Computed values

intermetallic HfCu4ZnAl2 in P4/mmm, No. 123 was studied in r²SCAN, where its density of electronic states g(E) within roughly 0.2 eV on either side of the Fermi level equals 0.300 states/eV per atom.

Pd4Se7S in P3m1 was studied in r2SCAN+rVV10, where its density of electronic states g(E) within roughly 0.4 eV on either side of the Fermi level equals 0.365 states/eV per atom.

Within PBEsol, Hf2NbAlC4 (hafnium niobium aluminum carbide) in Pmmm, No. 47 is found to have a density of electronic states g(E) within roughly 0.2 eV on either side of the Fermi level of 0.140 states/eV per atom, a VRH shear modulus G of 171.4 GPa, a VRH-averaged elastic modulus E of 417.8 GPa, a νH of 0.219, a longitudinal wave speed cL in a polycrystal of 7.053 km/s and a transverse elastic wave velocity in the polycrystal of 4.232 km/s.

Within LDA, TaNbWSi6 in Fmm2 is found to have a density of electronic states g(E) within roughly 0.2 eV on either side of the Fermi level of 0.264 states/eV per atom.

Within vdW-DF2, GaAl3N2P2 in P3m1 (+4.5% biaxial strain in the (0001) plane) is found to have a mean atomic volume of 18 Å³/atom.

Ca2CN2F2 in P-3m1 was studied in PET-MAD-S 1.6 (machine-learned potential), where its min. optical phonon freq. at Γ (imag. as negative) equals 104.7 cm^-1.

Within MN15-L, Na2CaHfTe4 in P2/m (-2.4% biaxial strain in the (001) plane) is found to have a calculated direct band gap of 0.284 eV.

Within HSE03, GeSi7 in I-42m, No. 121 (+1% (001) biaxial strain) is found to have a calculated direct band gap of 0.954 eV.

intermetallic SrZnGa in Imm2, No. 44 was studied in PET-OMat-S (machine-learned potential), where its ΔHf equals -0.4 eV/atom.

Within HISS+SOC, AuCuIn2Se4 (gold copper indium selenide) in I-4, No. 82 is found to have a calculated band gap of 0.8 eV.

Cd7S2Se3Te2 in R3m was studied in HSE06, where its calculated band gap equals 0.8 eV.

In3Ga2Al2As7 (indium gallium aluminum arsenide) in R3m, No. 160 was studied in PET-OMAD-S+D3(BJ) (machine-learned potential), where its bulk modulus B equals 64 GPa.

Zr2RuSi2 (zirconium ruthenium silicide) in Immm, No. 71 was studied in AM05, where its density of electronic states g(E) within roughly 0.2 eV on either side of the Fermi level equals 0.565 states/eV per atom.

Within M06-HF, InO in I4/mmm (at 8 GPa) is found to have a calculated band gap of 8.1 eV.

Within M06-HF, wurtzite MgTe in P63mc (+4.5% shear strain between [11-20] and [0001]) is found to have a calculated direct band gap of 7.422 eV. Measurements on unstrained MgTe (β, wurtzite, P63mc) find a band gap of 3.49 eV (direct).

Within MACE-MPA-0+D3(BJ) (machine-learned potential), chalcopyrite CuGaTe2 in I-42d (-1.5% uniaxial strain along [110]) is found to have a mean atomic volume of 27 Å³/atom.

Al2PbBr6 (aluminum lead bromide) in R3, No. 146 was studied in PET-OMat-S+D3(BJ) (machine-learned potential), where its VRH shear modulus G equals 4.13 GPa, its VRH-averaged elastic modulus E equals 10.76 GPa, its elastic modulus C11 equals 20.55 GPa, its elastic modulus C12 equals 6.17 GPa, its elastic modulus C13 equals 3.16 GPa and its elastic modulus C33 equals 17.03 GPa.

Ti2Pt2GeSi in R3m, No. 160 (under uniaxial strain of -2.25% in the [0001] direction) was studied in PBEsol, where its mean atomic volume equals 17 Å³/atom.

Within AM05, SnCoGe (tin cobalt germanide) in F-43m, No. 216 is found to have a mean atomic volume of 17 Å³/atom.

Ag2HgGeS2TeSe in P1, No. 1 (fixed Ag2HgSnS2TeSe cell) was studied in MACE-MPA-0 (machine-learned potential) (remark: without LO-TO splitting), where its highest-frequency Γ mode without LO–TO splitting equals 287 cm^-1.

intermetallic CoNi2Cd3 in P4/mmm, No. 123 was studied in PBEsol, where its ΔHf equals 0.2 eV/atom.

Within LDA+SOC, MgHgS2 (magnesium mercury sulfide) in Pmn2_1, No. 31 is found to have a Γ-point frequency of the computational cell's topmost phonon branch of 358.1 cm^-1.

Within r²SCAN, YCuTe2O8 in P-1, No. 2 is found to have an elastic-constant Debye temperature TD of 409.6 K.

Hf3Si2 (hafnium silicide) in P4/mbm, No. 127 (-0.5% (001) biaxial strain) was studied in PBEsol, where its mean atomic volume equals 17 Å³/atom.